First-principles data

B2 ScIr in Pm-3m, r2SCAN structure by DFT (PBEsol) → ρ₀λ product (constant mean free path approximation) 25.5 ×10⁻¹⁶ Ω m²
CaNi2P2 in I4/mmm by LAK (remark: not checked against measurements) → a-axis ρ₀λ figure of merit in the constant-mean-free-path approximation 13.7 ×10⁻¹⁶ Ω m², ρ₀λ product along c (constant mean free path approximation) 10.2 ×10⁻¹⁶ Ω m², ρλ averaged over directions at constant λ 12.3 ×10⁻¹⁶ Ω m²
CaGaGe in P6_3/mmc, No. 194, geometry optimized at the r²SCAN level by r2SCAN + SOC → a-axis ρ₀λ figure of merit in the constant-mean-free-path approximation 65.4 ×10⁻¹⁶ Ω m², ρ₀λ product along c (constant mean free path approximation) 27.3 ×10⁻¹⁶ Ω m², product of bulk resistivity and electron mean free path ρ0λ (constant λ, conductivity averaged over directions) 44.7 ×10⁻¹⁶ Ω m²
TiRe in Pm-3m, No. 221 by LAK (remark: not checked against measurements) → ρ₀λ product (constant mean free path approximation) 6.20 ×10⁻¹⁶ Ω m²
LiSn in P2/m, No. 10, r2SCAN cell and atomic positions, with c > a > b by r2SCAN meta-GGA → product of bulk resistivity and electron mean free path ρ0λ (constant λ, conductivity averaged over directions) 13.6 ×10⁻¹⁶ Ω m²
B2 PdAl by r2SCAN + SOC (remark: not checked against measurements) → ρ₀λ product (constant mean free path approximation) 8.15 ×10⁻¹⁶ Ω m²
LiLaBi2 in P4/nmm, No. 129, geometry optimized at the r²SCAN level by DFT (PBEsol) (remark: without dispersion, so weakly bound layers or chains may lie too far apart) → a-axis ρ₀λ figure of merit in the constant-mean-free-path approximation 18.3 ×10⁻¹⁶ Ω m², ρ₀λ product along c (constant mean free path approximation) 119 ×10⁻¹⁶ Ω m², product of bulk resistivity and electron mean free path ρ0λ (constant λ, conductivity averaged over directions) 25.4 ×10⁻¹⁶ Ω m²
Sr2Rh5B4 in Fmmm, r2SCAN structure, axes a < b < c by DFT (PBEsol) → a-axis ρ₀λ figure of merit in the constant-mean-free-path approximation 17.6 ×10⁻¹⁶ Ω m², ρ₀λ product along b (constant mean free path approximation) 20.3 ×10⁻¹⁶ Ω m², ρ₀λ product along c (constant mean free path approximation) 19.9 ×10⁻¹⁶ Ω m², product of bulk resistivity and electron mean free path ρ0λ (constant λ, conductivity averaged over directions) 19.2 ×10⁻¹⁶ Ω m²
Hf2PdSb3 in P-4m2, No. 115, geometry optimized at the r²SCAN level by r2SCAN + SOC → a-axis ρ₀λ figure of merit in the constant-mean-free-path approximation 16.1 ×10⁻¹⁶ Ω m², ρ₀λ product along c (constant mean free path approximation) 58.8 ×10⁻¹⁶ Ω m², product of bulk resistivity and electron mean free path ρ0λ (constant λ, conductivity averaged over directions) 21.3 ×10⁻¹⁶ Ω m²
TaNi3 in P21/m, r2SCAN structure, axes a < b < c by DFT (PBEsol) → product of bulk resistivity and electron mean free path ρ0λ (constant λ, conductivity averaged over directions) 19.7 ×10⁻¹⁶ Ω m²
LuRhIn in Pnma, r2SCAN structure, axes b < a < c by r2SCAN + SOC → a-axis ρ₀λ figure of merit in the constant-mean-free-path approximation 18.5 ×10⁻¹⁶ Ω m², ρ₀λ product along b (constant mean free path approximation) 11.2 ×10⁻¹⁶ Ω m², ρ₀λ product along c (constant mean free path approximation) 41.2 ×10⁻¹⁶ Ω m², product of bulk resistivity and electron mean free path ρ0λ (constant λ, conductivity averaged over directions) 17.9 ×10⁻¹⁶ Ω m²
pyrite-type RhSe2, geometry optimized at the r²SCAN level by HSE06 hybrid DFT → ρ₀λ product (constant mean free path approximation) 12.0 ×10⁻¹⁶ Ω m²
RhPb in P6/mmm, No. 191, geometry optimized at the r²SCAN level by r2SCAN + SOC → a-axis ρ₀λ figure of merit in the constant-mean-free-path approximation 56.1 ×10⁻¹⁶ Ω m², ρ₀λ product along c (constant mean free path approximation) 6.50 ×10⁻¹⁶ Ω m², product of bulk resistivity and electron mean free path ρ0λ (constant λ, conductivity averaged over directions) 15.8 ×10⁻¹⁶ Ω m²
Li2MgIn in Fm-3m, No. 225 by r2SCAN meta-GGA (remark: not checked against measurements) → ρ₀λ product (constant mean free path approximation) 11.6 ×10⁻¹⁶ Ω m²
ScCu2 in I4/mmm, No. 139, geometry optimized at the r²SCAN level by HSE06 hybrid DFT → a-axis ρ₀λ figure of merit in the constant-mean-free-path approximation 13.6 ×10⁻¹⁶ Ω m², ρ₀λ product along c (constant mean free path approximation) 15.5 ×10⁻¹⁶ Ω m², product of bulk resistivity and electron mean free path ρ0λ (constant λ, conductivity averaged over directions) 14.1 ×10⁻¹⁶ Ω m²
ZrSb in P2_13, No. 198, geometry optimized at the r²SCAN level by r2SCAN + SOC → ρ₀λ product (constant mean free path approximation) 19.4 ×10⁻¹⁶ Ω m²